First-principles data

AgCdInCl6 (P-31c); r2SCAN+rVV10; silver electric field gradient (Vzz) -0.76 ×10²¹ V/m²; silver electric field gradient (EFG) asymmetry parameter 0.00; cadmium electric field gradient (Vzz) 1.30 ×10²¹ V/m²; cadmium electric field gradient (EFG) asymmetry parameter 0.00; indium electric field gradient (Vzz) 0.54 ×10²¹ V/m²; indium electric field gradient (EFG) asymmetry parameter 0.00
AuCrO2 (R-3m); r2SCAN+U; chromium electric field gradient (Vzz) 2.34 ×10²¹ V/m²; chromium electric field gradient (EFG) asymmetry parameter 0.00; magnitude of CQ(Cr) 8.50 MHz; position of the highest-frequency peak in the chromium NQR spectrum 4.25 MHz; oxygen electric field gradient (Vzz) 5.49 ×10²¹ V/m²; oxygen electric field gradient (EFG) asymmetry parameter 0.00
Cu5Au6Ga (P2/m); r²SCAN; gallium electric field gradient (Vzz) 0.80 ×10²¹ V/m²; gallium electric field gradient (EFG) asymmetry parameter 0.63; magnitude of CQ(Ga) 3.32 MHz; position of the highest-frequency peak in the gallium NQR spectrum 1.77 MHz
ordered Mg0.5Hg0.5SiP2 (I-4); r²SCAN; magnesium electric field gradient (Vzz) 1.32 ×10²¹ V/m²; magnesium electric field gradient (EFG) asymmetry parameter 0.00; magnitude of CQ(Mg) 6.34 MHz; position of the highest-frequency peak in the magnesium NQR spectrum 1.90 MHz; phosphorus electric field gradient (Vzz) -6.37 ×10²¹ V/m²; phosphorus electric field gradient (EFG) asymmetry parameter 0.52
TlAlIrO6 (P-31c); r²SCAN; thallium electric field gradient (Vzz) -4.95 ×10²¹ V/m²; thallium electric field gradient (EFG) asymmetry parameter 0.41; aluminum electric field gradient (Vzz) 0.40 ×10²¹ V/m²; aluminum electric field gradient (EFG) asymmetry parameter 0.19; magnitude of CQ(Al) 1.41 MHz; position of the highest-frequency peak in the aluminum NQR spectrum 0.420 MHz
Zr3Ni4Si2 (P-62m); r²SCAN; zirconium electric field gradient (Vzz) -2.15 ×10²¹ V/m²; zirconium electric field gradient (EFG) asymmetry parameter 0.38; magnitude of CQ(Zr) 9.17 MHz; position of the highest-frequency peak in the zirconium NQR spectrum 2.68 MHz; silicon electric field gradient (Vzz) -1.60 ×10²¹ V/m²; silicon electric field gradient (EFG) asymmetry parameter 0.00
Ca3MgGa (Cmcm); r²SCAN; magnesium electric field gradient (Vzz) -0.35 ×10²¹ V/m²; magnesium electric field gradient (EFG) asymmetry parameter 0.02; magnitude of CQ(Mg) 1.69 MHz; position of the highest-frequency peak in the magnesium NQR spectrum 0.507 MHz; gallium electric field gradient (Vzz) 0.82 ×10²¹ V/m²; gallium electric field gradient (EFG) asymmetry parameter 0.03
BaCu3Zn9 (C2/m); r²SCAN; barium electric field gradient (Vzz) 9.18 ×10²¹ V/m²; barium electric field gradient (EFG) asymmetry parameter 0.15; magnitude of CQ(Ba) 52.4 MHz; position of the highest-frequency peak in the barium NQR spectrum 26.3 MHz
Zr2RuGa8 (P4/mmm); r²SCAN; zirconium electric field gradient (Vzz) -2.30 ×10²¹ V/m²; zirconium electric field gradient (EFG) asymmetry parameter 0.00; magnitude of CQ(Zr) 9.79 MHz; position of the highest-frequency peak in the zirconium NQR spectrum 2.94 MHz; ruthenium electric field gradient (Vzz) 1.85 ×10²¹ V/m²; ruthenium electric field gradient (EFG) asymmetry parameter 0.00
Ba3TeS2 (Immm); r2SCAN+rVV10; tellurium electric field gradient (Vzz) 3.55 ×10²¹ V/m²; tellurium electric field gradient (EFG) asymmetry parameter 0.56; sulfur electric field gradient (Vzz) 1.06 ×10²¹ V/m²; sulfur electric field gradient (EFG) asymmetry parameter 0.29; magnitude of CQ(S) 1.78 MHz; position of the highest-frequency peak in the sulfur NQR spectrum 0.901 MHz
CaMn3Cl8 (R-3m); r2SCAN+U+rVV10; calcium electric field gradient (Vzz) 1.19 ×10²¹ V/m²; calcium electric field gradient (EFG) asymmetry parameter 0.00; magnitude of CQ(Ca) 1.18 MHz; position of the highest-frequency peak in the calcium NQR spectrum 0.252 MHz; manganese electric field gradient (Vzz) 1.41 ×10²¹ V/m²; manganese electric field gradient (EFG) asymmetry parameter 0.47
Ag6SeSCl2 (P1); r²SCAN; selenium electric field gradient (Vzz) 10.3 ×10²¹ V/m²; selenium electric field gradient (EFG) asymmetry parameter 0.63; sulfur electric field gradient (Vzz) 3.92 ×10²¹ V/m²; sulfur electric field gradient (EFG) asymmetry parameter 0.24; magnitude of CQ(S) 6.58 MHz; position of the highest-frequency peak in the sulfur NQR spectrum 3.32 MHz
La2InBi5 (Cmmm); r2SCAN+rVV10; lanthanum electric field gradient (Vzz) -2.09 ×10²¹ V/m²; lanthanum electric field gradient (EFG) asymmetry parameter 0.12; magnitude of CQ(La) 10.4 MHz; position of the highest-frequency peak in the lanthanum NQR spectrum 2.23 MHz; indium electric field gradient (Vzz) 4.39 ×10²¹ V/m²; indium electric field gradient (EFG) asymmetry parameter 0.67
Rh2Zn5 (Pbam); r²SCAN; rhodium electric field gradient (Vzz) 3.30 ×10²¹ V/m²; rhodium electric field gradient (EFG) asymmetry parameter 0.60
BaCu3 (Pmmn); r²SCAN; barium electric field gradient (Vzz) -13.1 ×10²¹ V/m²; barium electric field gradient (EFG) asymmetry parameter 0.25; magnitude of CQ(Ba) 74.5 MHz; position of the highest-frequency peak in the barium NQR spectrum 37.7 MHz
Tl2CoMnCl6 (P-1); r2SCAN+U; thallium electric field gradient (Vzz) -2.19 ×10²¹ V/m²; thallium electric field gradient (EFG) asymmetry parameter 0.38; cobalt electric field gradient (Vzz) 7.82 ×10²¹ V/m²; cobalt electric field gradient (EFG) asymmetry parameter 0.02; magnitude of CQ(Co) 79.4 MHz; position of the highest-frequency peak in the cobalt NQR spectrum 17.0 MHz